Calculated properties

DFT-r2SCAN run on Ta4MoRuC2N4 [Cm], +1% biaxial strain in the (001) plane finished: DOS within ~0.4 eV of EF = 0.410 states/eV per atom, strain energy per atom = 3.124 meV per atom, average in-plane stress (tensile positive) = 4.459 GPa
DFT-r2SCAN run on H-type lanthanum disilicate [P-1, No. 2], -0.8% strain applied along the [010] axis finished: lowest ω_opt(Γ) (< 0 if imaginary) = 51.46 1/cm, average high-frequency dielectric constant = 3.466, long-wavelength refractive index n∞ averaged over polarisation directions = 1.862; vs experimental value: unstrained La2Si2O7 (phase not stated): refractive index = 1.752 (at 589 nm, least principal value)
PET-OMat-S (machine-learned potential) run on Ni5PdAl2 [I4/mmm] finished: average volume per atom = 11.9 Å3/atom
PBEsol+DMFT run on MgMnSe2 [P4/mmm], at 2.5 GPa (remark: not the ground state) finished: maximum dynamically screened moment of a d shell in the paramagnetic state = 4.440 μB, instantaneous d-shell moment (maximum over sites) = 4.488 μB
BLYP run on Al2STe2 [Imm2] finished: ΔHf = -0.90 eV per atom
DFT-PBEsol run on MgY2HfO6 [R-3] finished: electron effective mass m* = 0.61 m_0
RPA@r²SCAN run on Au2InBi [Pmmm, No. 47] (remark: doubtful: it includes the strain energy of another functional's geometry) finished: ΔHf = -0.03 eV per atom
DFT-PBEsol run on calcium ferrite-type NaTi2O4 finished: ΔHf = -2.85 eV per atom
DFT-PBEsol run on Al6Si5 [R-3c, No. 167] finished: electron effective mass m* = 0.25 m_0
MACE-MPA-0 (machine-learned potential) run on In2ZnSiO4 [C2/m] finished: average volume per atom = 12.9 Å3/atom
DFT-r2SCAN run on Pt3PbSb2 [Cmcm, No. 63] finished: DOS within ~0.4 eV of EF = 0.443 states/eV per atom
GFN1-xTB (tight binding) run on Bi2Se [P-3m1], +0.75% shear strain between [11-20] and [1-100] finished: strain energy per atom = 0.227 meV per atom, shear stress component = 0.343 GPa
DFT-PBEsol run on Ga2SiO5 [Pnma] finished: computed lowest direct band-gap energy E_dir = 3.446 eV
PBEsol+SOC run on MnAu2 [I4/mmm, No. 139] finished: computed VBM–CBM gap = 0.00 eV
DFT-r2SCAN run on Sr6AlInO2 [Fm-3m, No. 225] finished: average volume per atom = 28.0 Å3/atom
LDA+U run on CaMn3SiGe3O12 [R-3, No. 148], lattice parameters set to CaCu3SiGe3O12 values finished: magnetic moment per atom = 0.75 μB/atom
DFT-PBEsol run on Ti4O5 [I4/m, No. 87], (100) biaxial strain, ε = -1% finished: DOS within ~0.2 eV of EF = 0.454 states/eV per atom, strain energy per atom = 2.106 meV per atom, average in-plane stress (tensile positive) = -2.547 GPa
WC run on Ge2CuS3 [P-3m1, No. 164] finished: DOS within ~0.2 eV of EF = 0.368 states/eV per atom
DFT-r2SCAN run on InAl7N2P6 [Pmm2, No. 25] finished: average volume per atom = 18.1 Å3/atom
r²SCAN+SOC run on TiGa3 [Pm-3m] finished: DOS within ~0.2 eV of EF = 0.536 states/eV per atom
DFT-PBEsol run on Ca3Cd2Ge4 [C2/m, No. 12] finished: DOS within ~0.2 eV of EF = 0.217 states/eV per atom
DFT-PBEsol run on BaZrS4 [C2/c], on the lattice of BaTiS4 finished: computed lowest direct band-gap energy E_dir = 1.691 eV
DFT-PBEsol run on MgCdY6Zn4 [P4/mmm, No. 123] finished: density = 5.569 g/cc, average distance from each atom to its closest neighbor = 3.070 angstrom, a-axis length = 3.545 angstrom, c-axis length = 22.11 angstrom, mean Zn-site bond distance (CN = 8) = 3.043 angstrom
PBEsol+U run on cesium uranate [Cmmm, No. 65], +3% strain applied along the [100] axis finished: computed lowest direct band-gap energy E_dir = 3.037 eV
B1WC run on Sr2CaNAs [P4/mmm, No. 123] finished: computed lowest direct band-gap energy E_dir = 1.031 eV
HSE06+D3 run on indium monoselenide [C2/m, No. 12], +2% strain applied along the [100] axis (remark: doubtful: the k-points may have missed a band edge, or a crossing of bands) finished: computed lowest direct band-gap energy E_dir = 2.026 eV; vs experimental value: unstrained InSe (rhombohedral, R3m): smallest direct gap = 1.35 eV
rSCAN run on Al3NiPt [P3m1] finished: computed VBM–CBM gap = 0.00 eV
LDA (VWN) run on AuS [Fm-3m] finished: DOS within ~0.2 eV of EF = 0.452 states/eV per atom, avg. Fermi velocity vF = 10.24 10⁵ m/s
DFT-PBEsol run on HfRh2Cu [P4/mmm, No. 123] finished: elastic constant C13 = 184.2 GPa, elastic constant C33 = 301.7 GPa, elastic constant C44 = 121.2 GPa, ν (Hill average) = 0.308, polycrystalline longitudinal sound velocity = 5.154 km/s, isotropic aggregate VS = 2.713 km/s
PET-OMat-S (machine-learned potential) run on Lu3NiGa2Ge3 [P-62m, No. 189] finished: elastic constant C44 = 49.22 GPa, ν (Hill average) = 0.247, polycrystalline longitudinal sound velocity = 3.863 km/s, isotropic aggregate VS = 2.240 km/s, Debye characteristic temperature from elastic data = 278.8 K
PET-MAD-S 1.6 (machine-learned potential) run on Ca2MgHgAs4 [I-4m2, No. 119] (remark: without LO-TO splitting) finished: highest-frequency Γ mode without LO–TO splitting = 268 1/cm
DFT-PBEsol run on HfGaIr2 [Fm-3m, No. 225] (remark: doubtful: the cell is unstable against strain in DFT) finished: elastic constant C11 = 76.80 GPa, elastic constant C12 = 311.1 GPa, elastic constant C44 = 72.20 GPa